First-principles data

formula  symmetry  case  theory  remark  result
monoclinic HfO2  -  defect pair of a vacant O site and a Sr substitutional on Hf (Va_O–Sr_Hf), O site type: 3 × Hf at mean 2.08 Å, spin polarization 0 μB at q = 0 and 1 μB at q = -1  HSE06  such energies were too low in their lab check  vertical optical transition energy for electron ionization at q = -1 2.67 eV
2H-AlN  -  Hf substitutional on Al (Hf_Al), N↑ − N↓ equivalent to 1 μB at q = 0 and 2 μB at q = -1  HSE06  the spin is unsure; such energies were too low in their lab check  vertical optical transition energy for electron ionization at q = -1 1.08 eV; vertical emission energy for radiative capture of a hole by the defect in charge state -1 4.51 eV
Si-I  -  defect pair of an interstitial Cr atom and substitutional C (Cr_i–C_Si), total spin moment of 5 μB in the +1 charge state and 4 μB in the 0 charge state, with a metastable structure in the +1 charge state  HSE06  the pair isn't bound at some charges; such energies were too low in their lab check  vertical optical transition energy for electron ionization at q = 0 1.14 eV
InGaZnO4  P2/m  defect pair of a Zn-on-Ga antisite and a N substitutional on O (Zn_Ga–N_O), ordered cations, at the O site with nearest neighbours 2 Ga + 2 Zn (d_avg = 2.03 Å), spin moment 1 μB in the -1 charge state and 0 μB in the -2 charge state  HISS  the pair isn't bound at some charges; such values missed their lab check  vertical optical transition energy for electron ionization at q = -2 2.03 eV; vertical emission energy for radiative capture of a hole by the defect in charge state -2 2.02 eV